Compound	Space group	System	Method	Remark	Result	experiment
A15 Nb3Sn	Pm-3n	Co substituting for Nb, 1 in 24	HSE06 hybrid DFT	-	average DOS within approximately ±0.4 eV of the Fermi level 0.746 states/eV per atom	-
TiHg	P4/mmm	(110) surface, 12.7 Å film	r2SCAN meta-GGA	-	average DOS within approximately ±0.2 eV of the Fermi level 0.733 states/eV per atom; spin polarization around the Fermi energy 23.12 %; largest on-site spin moment 1.525 μB	-
TiSbSe4	C2/m	sheet, 3 layers	r2SCAN+D3(BJ)	doubtful	WF 5.70 eV	-
Ta4W3Mo4	C2/m, No. 12	(100) facet, t_film = 14.3 Å	EAM (force field)	-	surface energy per unit area 2.66 J/m²	-
Ti5AlSb2	I4/mcm, No. 140	(101) facet, t_film = 11.5 Å	HISS	-	WF 3.82 eV	-
VTaO4	P21/c, No. 14	-	OFR2	-	total magnetic moment per atom 0.33 μB/atom	-
SiC	Amm2	-	HSE06 hybrid DFT	doubtful: it includes the strain energy of another functional's geometry	formation energy from the elements 0.16 eV/atom	SiC (cubic, beta, F-43m): formation enthalpy -65.3 kJ/mol (298.15 K)
AgGaAl5	P4/mmm, No. 123	neutral Ag vacancy (V_Ag), 28-atom host supercell	rMS-RPBEl	-	average DOS within approximately ±0.4 eV of the Fermi level 0.417 states/eV per atom	-